Calculated properties

A Ru-on-Ga substitution in wurtzite gallium(III) nitride [P6$_3$mc] (charge -1, spin 2, about Cs symmetry) was studied in DD-PBE0 on HSE06 geometries (remark: the ground state is unsure), where its total net spin on gallium atoms equals 0.20 electrons, its total net spin on nitrogen atoms equals 0.80 electrons and its total net spin on ruthenium atoms equals 3.00 electrons.
Li on Ga's site next to Li on Ga's site in beta-Ga2O3 [C2/m] (charge -1, spin 1/2, on the Ga site with 4 O at a mean 1.84 Å and the Ga site with 4 O at a mean 1.84 Å, about C2 symmetry) was studied in r2SCAN on HSE06 geometries, where its total net spin on gallium atoms equals -0.02 electrons, its total net spin on lithium atoms equals -0.01 electrons and its total net spin on oxygen atoms equals 1.02 electrons.